Computed values

Crystal & Symmetry & System & Method & Remark & Result \\
\hline
rhombohedral KO$_3$I & R3m, #160 & (11-20) facet, film 9.2 angstroms in thickness & PBEsol & - & CBM depth below vacuum 3.25 eV \\
Fe$_5$Ga & Cmmm, #65 & (100) facet, film 7.8 angstroms in thickness & r2SCAN & - & magnetization M 2.25 μB per atom \\
La$_2$Rh$_2$Au & Cmmm, #65 & (110) facet, film 7.6 angstroms in thickness & WC & - & work function 2.12 eV \\
La$_3$FeAu & C2/m, #12 & (010) facet, film 7.7 angstroms in thickness & r2SCAN & - & surface energy 0.86 J/m2 \\
HgZn$_4$Te$_5$ & R3m, #160 & - & PBEsol & without LO-TO splitting & ω$_{max}$(Γ) 195 cm^-1 \\
Ca$_2$Mg$_4$Zn & - & (0001) film, thickness ≈ 15 Å, indices referred to the ordered cell & PBEsol & - & work function 3.78 eV \\
ilmenite-type calcium metastannate & - & point defect $\mathrm{Hf_{Ca}}$, 1 out of 6 & HSE06 & doubtful: two programs disagree under PBEsol & ΔE$_{sub}$ -0.10 eV \\
HfSHBr & R3m, #160 & sheet, 2L & r2SCAN+D3(BJ) & doubtful & CBM depth below vacuum 5.70 eV \\
SrPdAgSi$_2$ & I-4m2, #119 & (100) facet, film 8.7 angstroms in thickness & r2SCAN & - & surface energy 1.04 J/m2 \\
LuPd$_2$Si$_2$ & I4/mmm, #139 & neutral point defect $\mathrm{Pd_{i}}$, supercell size: 25 atoms, reference: pure elements & r2SCAN+SOC & - & defect formation energy 1.40 eV \\
ScRu$_6$P$_4$ & P-6m2, #187 & neutral point defect $\mathrm{H_{i}}$, supercell of 33 atoms & LDA & - & density of electronic states g(E) within roughly 0.4 eV on either side of the Fermi level 0.438 states/eV per atom \\
Mn$_{23}$C$_6$ & Fm-3m, #225 & - & PBEsol & doubtful & density of electronic states g(E) within roughly 0.4 eV on either side of the Fermi level 1.110 states/eV per atom; spin polarisation near the Fermi level 7.05 %; largest single-site spin moment (m$_{max}$) 1.815 Bohr magnetons \\
VW4CN4 & P3m1 & - & r2SCAN & - & density of electronic states g(E) within roughly 0.4 eV on either side of the Fermi level 0.398 states/eV per atom \\
Cr2O3 & Immm & (010) surface, 5.8 Å film & HSE06 & not the ground state & ionization energy 5.58 eV \\
Fe$_{13}$CoIr$_2$ & P4/mmm, #123 & - & LDA & - & calculated band-gap energy 0.00 eV \\
Pd$_6$In$_3$Sn$_5$ & Cm, #8 & - & PBEsol & - & mean atomic volume 20.6 Å^3/atom \\
W$_2$SnS$_4$Se$_2$ & - & sheet & HSEsol & doubtful & ionization energy 6.02 eV \\
Hf$_5$Si$_3$ & P6$_3$/mcm, #193 & point defect $\mathrm{Ca_{Hf}}$ (15-fold site), 1 out of 20 & rev-vdW-DF2 & - & density of electronic states g(E) within roughly 0.4 eV on either side of the Fermi level 0.485 states/eV per atom \\
Cd$_2$Hg$_2$ZnSe$_5$ & I-4m2, #119 & - & SG4 & - & C$_{33}$ 66.34 GPa; C$_{44}$ 22.93 GPa; Poisson's ratio ν$_H$ in the Hill approximation 0.366 \\
YAgAl & P-62m, #189 & - & r2SCAN & - & E$_{form}$ -0.46 eV/atom \\
Sc5CuSe6S2 & R3m & - & HSE06 & - & calculated band-gap energy 2.00 eV \\
Fe$_2$PdMnCo$_5$ & Cm, #8 & - & HSE06 & doubtful: it includes the strain energy of another functional's geometry & E$_{form}$ 0.00 eV/atom \\
NbMo$_6$ & R-3, #148 & (10-10) facet, film 3.4 angstroms in thickness & HSE12s & - & density of electronic states g(E) within roughly 0.2 eV on either side of the Fermi level 0.964 states/eV per atom \\
MgLa$_2$Zn & P4/mmm, #123 & - & PBEsol & - & elastic Debye temperature θ$_D$ 217.2 K \\
PtFeO$_2$ & - & (11-20) film, ~8 Å thick, indexed on the ordered crystal's axes, outermost Fe replaced by Co & vdW-DF2 & - & magnetization M 0.35 μB per atom \\
Sr$_3$Zn$_8$Ga$_3$ & P-1, #2 & neutral point defect $\mathrm{V_{Zn}}$ (6-fold site), supercell of 28 atoms & HSE06 & - & density of electronic states g(E) within roughly 0.4 eV on either side of the Fermi level 0.358 states/eV per atom \\
Au$_4$Si & C222$_1$, #20 & point defect $\mathrm{Sn_{Si}}$, 1 out of 6 & OFR2 & doubtful: it includes the strain energy of another functional's geometry & ΔE$_{sub}$ 0.42 eV \\
Mn$_4$RhCo$_3$ & I4/mmm, #139 & - & PBEsol+SOC & - & density of electronic states g(E) within roughly 0.2 eV on either side of the Fermi level 0.787 states/eV per atom; largest single-site spin moment (m$_{max}$) 2.957 Bohr magnetons; largest orbital moment magnitude on any atom 0.046 Bohr magnetons \\
fluorite-type PtSn2 & Fm-3m & Ta substituting for Pt, 1 in 8 & HSE06 & - & density of electronic states g(E) within roughly 0.4 eV on either side of the Fermi level 0.356 states/eV per atom \\
AgAl & Fmm2, #42 & point defect $\mathrm{Au_{Ag}}$ (site 2 of 4), 1 out of 12 & LDA & - & density of electronic states g(E) within roughly 0.4 eV on either side of the Fermi level 0.349 states/eV per atom \\
In$_2$MnZr$_2$Se$_6$ & C2/m, #12 & (110) facet, film 10.9 angstroms in thickness & r2SCAN & - & surface energy 0.45 J/m2 \\
V$_3$Mo$_3$Sb$_2$ & R32, #155 & (10-10) facet, film 10.1 angstroms in thickness & PBEsol & - & surface energy 2.30 J/m2 \\